When the (011) face of Mg6In5Sn in Immm, no. 71 (terminated by In over Mg, In, Mg, In, Mg, In, Mg and In) is calculated with r²SCAN, the work function φ is 3.95 eV.
We ran r2SCAN with HSE06 band edges on the Al vacancy (V_Al) in Ca4Al2Si2O11 in C2, no. 5 (remark: further charges may be stable) and found that its number of unpaired spins in charge state +2 is 1, its number of unpaired spins in charge state +1 is 0.00, its number of unpaired spins in charge state -2 is 1 and its number of unpaired spins in charge state -3 is 0.00.
When the (001) face of C6H6O4 in P21/m, no. 11 (terminated by H over H, C and 2 H, from the bulk band edges) is calculated with r2SCAN+rVV10, the E_vac − E_CBM is 2.53 eV.
We ran r²SCAN on the (001) face of scandium arsenate in Cmcm, no. 63 (terminated by a half-occupied layer of Sc over O) and found that its outward relaxation of surface Sc atoms relative to the slab center is -0.40 angstrom.
We ran HSE06 on the (010) face of MgAu2F8 in P21/c, no. 14 (terminated by F over AuF2 (out of AuF3), F (out of AuF3) and Mg, from the bulk band edges) and found that its ionization energy is 9.91 eV.
We ran HSE06 on the (001) face of Rb3NpO4(OH)2·H2O in P21/c, no. 14 (terminated by Rb over O, from the bulk band edges) and found that its ionization energy is 5.85 eV.
When the F vacancy (V_F) in cubic potassium hexafluoroantimonate is calculated with r2SCAN with HSE06 band edges (remark: By its imaginary polar vibration the perfect crystal would distort at 0 K, and these numbers are for the undistorted form), the number of unpaired spins in charge state +1 is 0.00, the number of unpaired spins in charge state 0 is 1 and the number of unpaired spins in charge state -1 is 0.00.
When Cu on the K site (Cu_K) in KCu2NbSe4 in Ama2, no. 40 is calculated with r2SCAN+rVV10 with HSE06 band edges, the charge-state transition level (0/1−) referenced to the VBM is 2.10 eV and the charge-state transition level (0/1−) under the CBM is 0.12 eV.
When the (100) surface of Mg2Si2AsP3 in C2 (ending in half a plane of AsP over MgSi, from the bulk band edges) is calculated with HSE06, the E_vac − E_CBM is 4.12 eV.
When the (01-12) surface of CsMgH3 in R-3m (ending in half a plane of H over Cs, from the bulk band edges) is calculated with r²SCAN, the ionization energy is 4.31 eV.
We ran r2SCAN with HSE06 band edges on the Zn vacancy (V_Zn) in zinc oxalate in P21/c, no. 14 (defect formation energy minimized over growth conditions) (remark: further charges may be stable) and found that its formation energy at the VBM for charge state +2 is -1.19 eV, its formation energy at the VBM for charge state 0 is 2.40 eV and its formation energy at the VBM for charge state -2 is 7.70 eV.
We ran r²SCAN on the (31-3) surface of MgHgS2 in Cm (ending in MgHgS2 over MgHgS2, from the bulk band edges) and found that its ionization energy is 6.10 eV.